Calculated properties

1. Ca2Ta2NiPd11 in I4/mmm, #139: r2SCAN meta-GGA mean density of states in a window of roughly ±0.4 eV centred on E_F 0.575 states/eV per atom, ΔH_mix relative to CaTaPd6 (P4/mmm) and CaTaNi6 (P4/mmm) 41.79 meV/atom
2. Ba2ScTiO6 in Fm-3m, #225, neutral barium vacancy, 30-atom host supercell, chemical potentials taken from the elemental phases: r2SCAN meta-GGA ΔE_f 9.9 eV
3. ScRu2CP in Cmcm, #63: DFT (PBEsol) mean density of states in a window of roughly ±0.4 eV centred on E_F 0.414 states/eV per atom
4. Hf5TaC4N2 in P-3m1, #164, zirconium-on-hafnium substitution (site 3 of 3), 1 of 15 replaced: DFT (PBEsol) mean density of states in a window of roughly ±0.4 eV centred on E_F 0.196 states/eV per atom
5. Sr2OsH6 in Fm-3m, #225, (110) facet, 10.7-Å-thick slab: HSE06 hybrid DFT surface formation energy 0.7 J/m2
6. BaPd2Al in R-3m, #166: MS0 mean density of states in a window of roughly ±0.4 eV centred on E_F 0.457 states/eV per atom
7. AgCdInSe3 in Cm, #8, (010) facet, 6.4-Å-thick slab: HSE06 hybrid DFT mean nearest-neighbour distance 2.567 Å, vertical distance between the film's topmost and bottommost nuclei 4.848 Å, minimum distance between any two atoms 2.501 Å
8. trirutile-type Li2TiF6, oxygen-on-fluorine substitution (site 1 of 2), 8.33% O substitution: SCAN+rVV10 total spin magnetic moment of the cell 1 μB, maximum site-projected spin moment 0.751 μB
9. Sm2Ti2O5S2 in I4/mmm, (101) surface, 3.7 Å film: r2SCAN meta-GGA surface formation energy 0.7 J/m2
10. Pd2Zn3Al2 in C2/m, #12: vdW-DF-cx formation enthalpy -0.5 eV atom⁻¹
11. FrAg3S2 in P-3m1, #164, neutral sulfur vacancy, 36-atom host supercell, chemical potentials taken from the elemental phases: BEEF-vdW (remark: doubtful: it includes the strain energy of another functional's geometry) ΔE_f 2.0 eV
12. MgAgCu2 in I4/mmm: EAM (force field) G_H 28.14 GPa, Young's modulus (Voigt–Reuss–Hill average) 77.53 GPa, elastic tensor component C11 129.2 GPa, elastic tensor component C12 91.65 GPa, elastic tensor component C13 98.86 GPa, elastic tensor component C33 115.5 GPa
13. La2Ir4GaSi3 in C222, #21, gadolinium-on-lanthanum substitution, 1 of 6 replaced: DFT (PBEsol) lattice parameter a 5.884 Å, unit cell dimension b 5.884 Å, lattice parameter c 10.04 Å, mean distance between the dopant and its 16 nearest neighbours 3.200 Å, relative change in mean atomic volume -0.733 %
14. MgZnIn, slab model of the (11-20) surface, ~9 Å thick, outermost In replaced by Al: HSE12+SOC vacuum work function 4.2 eV
15. Ti2Si3C5 in Imm2, neutral Si-on-Ti antisite, 50-atom cell: r2SCAN meta-GGA mean outward relaxation of the nearest neighbours around the defect -0.113 Å, greatest distance moved by any host atom 0.153 Å
16. ScTe3 in Cmcm, #63: r2SCAN+D3(BJ) lattice parameter a 4.232 Å, unit cell dimension b 24.91 Å, lattice parameter c 4.232 Å, ρ 6.369 g/cm^3, mean nearest-neighbour distance 2.993 Å, average interlayer spacing 12.46 Å
17. RhInBi in F-43m, #216: HSE12 computed band gap 0.0 eV
18. Ag2HgGeTeSSe2 in P1, #1: PET-OMat-S+D3(BJ) (machine-learned potential) ΔH_mix relative to Ag2HgGeS2Se2 (C2) and Ag2HgGeTe2Se2 (C2) 5.331 meV/atom
19. ZnPS3, neutral P vacancy in a sheet, 30-atom cell: r2SCAN+D3(BJ)-ATM total spin magnetic moment of the cell 1 μB, maximum site-projected spin moment 0.184 μB
20. TaRu2Pt in P4/mmm, #123, neutral platinum vacancy, 32-atom host supercell, chemical potentials taken from the elemental phases: HSE06 hybrid DFT (remark: doubtful: it includes the strain energy of another functional's geometry) ΔE_f 4.8 eV
21. Sr2NbN3 in C2/c, #15, phosphorus-on-nitrogen substitution (site 3 of 4), 1 of 12 replaced: SevenNet-0 (machine-learned potential) substitutional energy 0.6 eV
22. In3Ga2As2Sb3 in C2, #5, germanium-on-arsenic substitution (next to 4 In), 1 of 6 replaced: r2SCAN+SOC (remark: doubtful: it includes the strain energy of another functional's geometry) substitutional energy 1.1 eV
23. WMoGe4 in P4/mmm, #123: vdW-DF3-opt1 (remark: doubtful: it includes the strain energy of another functional's geometry) formation enthalpy -0.1 eV atom⁻¹
24. Cr2Ru in Fd-3m, #227, neutral helium at an interstitial site, in the ruthenium-rich limit, using a cell of 24 atoms: PET-OMAD-S (machine-learned potential) ΔE_f 5.0 eV